Computed values

monoclinic ZrO2 in P21/c, Ni on Zr's site, charge +1, spin 1/2, about C1 symmetry, nucleus: Ni with 6 O at 1.84 to 2.05 Å, part of the defect, 1.93 Å from the atom with the most spin by PBEsol on HSE06 geometries (remark: transition-metal guests' couplings missed their lab check; a lower, rearranged state exists; much of the isotropic part may be the PAW potential's error; the orbital term is left out, and may be large) -> ⁶¹Ni isotropic hyperfine coupling constant a_iso 14.1 MHz